First-principles data

crystal; symmetry; case; method; remark; result
GeBi2Te4; -; sheet, +0.8% uniaxial strain in its plane, at right angles to a shortest lattice vector; HSE06@PBE; -; computed band gap 1.35 eV
Al₄Rh₃; Cm; -; r²SCAN; doubtful: it includes the strain energy of another functional's geometry; ΔHf -0.80 eV atom⁻¹
TiSi₂O₆; C2; -; PBEsol; -; computed lowest direct bandgap 4.316 eV
B2NSb; P-3m1; -; rVV10; -; "density 4.909 g/cm^3; average nearest-neighbor distance 1.819 Å; a-axis length 2.824 Å; c 15.41 Å; average distance from the Sb site to its 3 nearest neighbors 2.404 Å"